Simulation summary

We ran r2SCAN on a Ba-on-In substitution in ZnInGaO4 (R3m) (ordered approximant, net defect charge -1 e) and found that its Ba–O distance to the 3 nearest O neighbors is 2.51 Å, its k_stretch(Ba–O) for the 3 nearest O atoms is 4.3 eV/Å², its distance from Ba to each of its 4th through 6th closest O neighbors is 2.60 Å and its radial spring constant between barium and the 4th to 6th closest oxygen atoms is 2.8 eV/Å².